Simulation summary

r²SCAN run on low-density amorphous InGaZnO4 (5.53 g/cm³), Zn atom (with a share of the trapped electrons; neighbours O at 1.93 and 1.97 Å; nearest metal Ga at 2.34 Å; 1.66 Å from the defect) at an O vacancy (charge 0; the missing O was bonded to 2 Ga and 3 Zn; nearest metals Zn at 1.7 Å, Ga at 1.7 Å, Ga at 2.3 Å, Zn at 2.4 Å and Zn at 2.5 Å) (remark: not checked against measurements; a learned potential made the glass; with the core hole its sign may differ) finished: initial-state Zn 1s binding-energy shift (relative to its element's mean in the defect-free film) = 1.28 eV, initial-state Zn 1s binding-energy shift (relative to the same atom without the defect) = 0.89 eV